Calculated properties

Calculations on HfGe₅N₈ in R3̄m with r²SCAN yield a calculated widest gap in the density of states around EF of 1.386 eV and a calculated energy separation between the highest filled and lowest empty states of 1.386 eV.